First-principles data

crystal  system  method  remark  reaction energy (from the separated reactants to the adsorbed products) [eV]
Cu (111), bare  reaction [C5H7O2]* + HfCp2Me2 → Me* + [C5H7O2]Hf(C5H5)2Me* (HfCp2Me2 = bis(cyclopentadienyl)dimethylhafnium) at a full inhibitor layer of acetylacetone (enol) (bound by Hacac → C5H7O2* + ½ H2; 2.7 per nm²), 1.48 nm² supercell  rev-vdW-DF2//r2SCAN+rVV10  not checked against measurements  -1.07